compound  case  method  result
second transition state in the aqueous cleavage of the Ti-N bond of Ti(NH2)3-NHTi(NH2)3 (a cluster model of a nitrogen-rich nitride of Ti) by HF2⁻  3 further explicit waters, etchant at 1 mol/L, a path on which the metal first binds the new group; at this point: Ti-N breaks  ωB97M-V/SMD//B3LYP-D4  Ti-N Wiberg bond order (bond to the leaving group) 0.04; charge of the central Ti in Knizia's intrinsic atomic orbital scheme 1.32 e; charge of the departing N atom in the intrinsic atomic orbital basis -0.94 e
transition state in the aqueous cleavage of the Ti-N bond of Ti(OOH)(OH)2-NHTi(OH)3 (a cluster model of titanium nitride in peroxide) by OH⁻  3 further explicit waters, etchant at 1 mol/L, hydrolysis; at this point: Ti-N breaks  ωB97M-V/SMD//B3LYP-D4  Ti-N Wiberg bond order (bond to the leaving group) 0.07; charge of the central Ti in Knizia's intrinsic atomic orbital scheme 1.37 e; charge of the departing N atom in the intrinsic atomic orbital basis -0.96 e
second transition state in the aqueous cleavage of the Ti-N bond of Ti(OH)3-NHTi(OH)3 (a cluster model of the oxidised surface of a nitride of Ti) by NH3  3 further explicit waters, etchant at 1 mol/L, a path on which the metal first binds the new group; at this point: Ti-N breaks  ωB97M-V/SMD//B3LYP-D4  Ti-N Wiberg bond order (bond to the leaving group) 0.04; charge of the central Ti in Knizia's intrinsic atomic orbital scheme 1.38 e; charge of the departing N atom in the intrinsic atomic orbital basis -0.97 e
first transition state in the aqueous cleavage of the Ti-N bond of Ti(OOH)(OH)2-NHTi(OH)3 (a cluster model of titanium nitride in peroxide) by H3PO4  3 further explicit waters, etchant at 1 mol/L, a path on which the metal first binds the new group; at this point: Ti-O forms  ωB97M-V/SMD//B3LYP-D4  Ti-N Wiberg bond order (bond to the leaving group) 0.45; charge of the central Ti in Knizia's intrinsic atomic orbital scheme 1.37 e; charge of the departing N atom in the intrinsic atomic orbital basis -0.94 e; Wiberg index of the developing Ti···O bond 0.05
first transition state in the aqueous cleavage of the Ti-N bond of Ti(NH2)3-NHTi(NH2)3 (a cluster model of a nitrogen-rich nitride of Ti) by F⁻  3 further explicit waters, etchant at 1 mol/L, a path on which the metal first binds the new group; at this point: Ti-F forms  ωB97M-V/SMD//B3LYP-D4  Ti-N Wiberg bond order (bond to the leaving group) 0.50; charge of the central Ti in Knizia's intrinsic atomic orbital scheme 1.29 e; charge of the departing N atom in the intrinsic atomic orbital basis -0.95 e; Wiberg index of the developing Ti···F bond 0.04
second transition state in the aqueous cleavage of the Ti-N bond of Ti(OH)3-NHTi(OH)3 (a cluster model of the oxidised surface of a nitride of Ti) by H3PO4  3 further explicit waters, etchant at 1 mol/L, a path on which the metal first binds the new group; at this point: Ti-N breaks  ωB97M-V/SMD//B3LYP-D4  Ti-N Wiberg bond order (bond to the leaving group) 0.06; charge of the central Ti in Knizia's intrinsic atomic orbital scheme 1.51 e; charge of the departing N atom in the intrinsic atomic orbital basis -0.90 e
first transition state in the aqueous cleavage of the Ti-N bond of Ti(NH2)3-NHTi(NH2)3 (a cluster model of a nitrogen-rich nitride of Ti) by H3PO4  3 further explicit waters, etchant at 1 mol/L, a path on which the metal first binds the new group; at this point: Ti-O forms  ωB97M-V/SMD//B3LYP-D4  Ti-N Wiberg bond order (bond to the leaving group) 0.60; charge of the central Ti in Knizia's intrinsic atomic orbital scheme 1.40 e; charge of the departing N atom in the intrinsic atomic orbital basis -0.95 e
first intermediate in the aqueous cleavage of the Ti-N bond of Ti(OH)3-NHTi(OH)3 (a cluster model of the oxidised surface of a nitride of Ti) by Cl⁻  3 further explicit waters, etchant at 1 mol/L, a path on which the metal first binds the new group; at this point: with the bond whole and a new group other than water on the metal  ωB97M-V/SMD//B3LYP-D4  Ti-N Wiberg bond order (bond to the leaving group) 0.89; charge of the central Ti in Knizia's intrinsic atomic orbital scheme 1.41 e; charge of the departing N atom in the intrinsic atomic orbital basis -0.97 e; Wiberg index of the Ti–Cl bond just formed 0.32